r2SCAN+rVV10 gives Sr2PdPtAg2Ge4 in C222 a theoretical bandgap energy of 0.00 eV. r²SCAN predicts that tetragonal MgCdSe<sub>2</sub> in P4/mmm has a density of 5.582 g/cc, a mean nearest-neighbor separation of 2.797 angstrom, a lattice parameter along the a axis of 3.956 angstrom, a length of lattice vector c of 5.602 angstrom and an avg. NN distance at the Mg site (6 neighbors) of 2.798 angstrom. r²SCAN predicts that tetragonal CdHgO<sub>2</sub> in I-42d has a softest optical mode frequency at q = 0 (negative if unstable) of 34.12 1/cm. rev-vdW-DF2 predicts that C49 hafnium digermanide (remark: without LO-TO splitting) has a highest Γ-point phonon frequency of 215 1/cm. DFT-LDA predicts that tetragonal ZrMoN in P4/nmm (-1% uniaxial deformation along [110]) has an electronic density of states near the Fermi level (within about 0.2 eV) of 0.432 states/eV per atom. GGA-PBEsol predicts that rhombohedral CsNS<sub>3</sub> in R3m has an elastic stiffness constant C<sub>11</sub> of 24.77 GPa, an elastic stiffness constant C<sub>12</sub> of 10.94 GPa, an elastic stiffness constant C<sub>13</sub> of 2.66 GPa, an elastic stiffness constant C<sub>33</sub> of 14.50 GPa and an elastic stiffness constant C<sub>44</sub> of -1.41 GPa. PET-OMAD-S (machine-learned potential) gives orthorhombic In<sub>3</sub>Al<sub>2</sub>P<sub>4</sub>N in Imm2 an incompressibility of 83 GPa. rSCAN gives Cu2IrAg in Pmmm an electronic density of states near the Fermi level (within about 0.2 eV) of 0.824 states/eV per atom and a mean Fermi speed of 3.831 10⁵ m/s.